- α-cristobalite SiO2(101) with 4.9 single silanols per nm², band of the bend of OH bonded to Si (mixed with the Si-O stretch of OH bonded to Si; motion of the slab's own bonds; the higher in wavenumber of 2 such; one mode per cell) at the reacting site before the step O-SiMe3* + AlMe2(OiPr) → O-AlMe(OiPr)* + SiMe4 (earlier: SiMe3(NMe2) binds at O-H and loses NMe2 as HNMe2), 1.6 nm² cell: rev-vdW-DF2 (remark: not checked against measurements) infrared intensity (per cell, field normal to the surface) 4.6 km/mol